Calculated properties

When C₆H₈I₄N₄Pb (C2/c) is calculated with r2SCAN+rVV10, the dNN(N–H) is 1.03 Å, the dNN(C–H) is 1.08 Å, the dNN(C–N) is 1.34 Å, the dNN(H–I) is 2.53 Å and the dNN(Pb–I) is 3.17 Å.
When AgRuH₂Cl₈ (P-1) is calculated with r2SCAN+rVV10, the dNN(H–Cl) is 1.32 Å, the dNN(Ru–Cl) is 2.30 Å and the dNN(Ag–Cl) is 2.60 Å.
When Yb₂HgO₄ (C2/m) is calculated with r2SCAN, the dNN(Hg–O) is 1.99 Å and the dNN(Yb–O) is 2.18 Å.
When Er₂H₂I₃Cl (P3m1) is calculated with r2SCAN+rVV10, the dNN(Er–H) is 2.24 Å, the dNN(Er–Cl) is 2.78 Å, the dNN(H–I) is 3.06 Å and the dNN(Er–I) is 3.07 Å.
We ran r2SCAN on BiTiSe₂ (C2/c) and found that its dNN(Ti–Se) is 2.55 Å and its dNN(Bi–Se) is 2.97 Å.
We ran r2SCAN on MgZr₂Cu (P4mm) and found that its dNN(Mg–Cu) is 2.74 Å, its dNN(Zr–Cu) is 2.83 Å and its smallest zirconium–zirconium separation d_min is 3.13 Å.
When Zr₁₀Ga₆N (P-31m) is calculated with r2SCAN, the dNN(Zr–N) is 2.33 Å, the dNN(Zr–Ga) is 2.80 Å and the smallest zirconium–zirconium separation d_min is 2.86 Å.
When Tl₃Cr₂UTe₆ (C2/m) is calculated with r2SCAN+rVV10, the dNN(Cr–Te) is 2.80 Å, the dNN(U–Te) is 3.06 Å and the dNN(Tl–Te) is 3.33 Å.
We ran r2SCAN on Rh₃Pd₂Pt₃ (C2/m) and found that its smallest rhodium–rhodium separation d_min is 2.67 Å, its dNN(Rh–Pt) is 2.73 Å, its dNN(Pd–Pt) is 2.74 Å and its dNN(Rh–Pd) is 2.74 Å.
When SrIrO₃ (P6₃/mmc) is calculated with r2SCAN, the dNN(Ir–O) is 2.02 Å and the dNN(Sr–O) is 2.77 Å.
We ran r2SCAN on NiPtP (P2₁/m) and found that its dNN(Ni–P) is 2.22 Å and its dNN(Pt–P) is 2.37 Å.
We ran r2SCAN on Sm₂Zn₁₇ (R-3m) and found that its smallest zinc–zinc separation d_min is 2.53 Å and its dNN(Sm–Zn) is 3.09 Å.
When CuPdP₂O₇ (C2/c) is calculated with r2SCAN+U, the dNN(P–O) is 1.50 Å, the dNN(Cu–O) is 1.89 Å and the dNN(Pd–O) is 2.01 Å.
When C₁₅H₁₄BrCuN₃O₂ (P-1) is calculated with r2SCAN+rVV10, the dNN(N–H) is 1.03 Å, the dNN(H–C) is 1.08 Å, the dNN(C–O) is 1.25 Å, the dNN(N–C) is 1.31 Å, the smallest carbon–carbon separation d_min is 1.38 Å and the dNN(N–Cu) is 1.91 Å.
When Sr₂LaAg (P4mm) is calculated with r2SCAN, the dNN(La–Ag) is 3.26 Å, the dNN(Sr–Ag) is 3.44 Å and the smallest strontium–strontium separation d_min is 3.94 Å.
When Rb₃Ce(BO₃)₂ (P-3m1) is calculated with r2SCAN+U, the dNN(B–O) is 1.39 Å, the dNN(Ce–O) is 2.40 Å and the dNN(Rb–O) is 2.89 Å.
When TbYO₂Te (P2₁/m) is calculated with r2SCAN, the dNN(Y–O) is 2.22 Å, the dNN(Tb–O) is 2.25 Å and the dNN(Tb–Te) is 3.17 Å.
We ran r2SCAN on MgTi₂S₄ (C2/m) and found that its dNN(Ti–S) is 2.42 Å and its dNN(Mg–S) is 2.57 Å.
When MgPd₂Al₃ (P6/mmm) is calculated with r2SCAN, the dNN(Pd–Al) is 2.51 Å, the dNN(Mg–Pd) is 2.85 Å and the dNN(Mg–Al) is 3.14 Å.
When Ta2FePt6 (C2/m) is calculated with r2SCAN, the dNN(Ta–Pt) is 2.66 Å, the smallest platinum–platinum separation d_min is 2.67 Å and the dNN(Fe–Pt) is 2.70 Å.
When Ba₃AcS₄ (Cmmm) is calculated with r2SCAN+rVV10, the dNN(Ac–S) is 3.04 Å and the dNN(Ba–S) is 3.15 Å.
When YAuTe₂ (Cm) is calculated with r2SCAN+rVV10, the dNN(Au–Te) is 2.70 Å, the dNN(Y–Te) is 3.00 Å and the dNN(Y–Au) is 3.02 Å.
When cesium-intercalated graphite (CsC₈) (P6₂22) is calculated with r2SCAN, the smallest carbon–carbon separation d_min is 1.43 Å and the dNN(Cs–C) is 3.32 Å.
When LaCuAl₃ (I4mm) is calculated with r2SCAN, the dNN(Cu–Al) is 2.44 Å and the dNN(La–Al) is 3.19 Å.